Q: What does PBEsol on HSE06 geometries give for molybdenum incorporated on the aluminum sublattice in wurtzite AlN (charge +2, spin 1/2, about Cs symmetry, nucleus: Al with 4 N at 1.86 to 1.96 Å, 3.08 Å from the atom with the most spin, mean of 2 alike)?
A: The ²⁷Al nuclear quadrupole coupling constant (NQCC) is 9.51 MHz and the Voronoi spin population of the atom is 0.009 electrons.

Task: estimate the PBEsol on HSE06 geometries result for a defect pair of silicon incorporated on the aluminum sublattice and silicon incorporated on the aluminum sublattice in theta-Al2O3 in C2/m, #12 (charge -1, spin 1/2, on the Al site with 4 O at a mean 1.77 Å and the Al site with 6 O at a mean 1.93 Å, about Cs symmetry, nucleus: Al with 6 O at 1.84 to 1.98 Å, 3.23 Å from the atom with the most spin, mean of 2 alike) (remark: this charge is never the stable one).
Answer: ²⁷Al nuclear quadrupole coupling constant (NQCC) -4.14 MHz and Voronoi spin population of the atom 0.012 electrons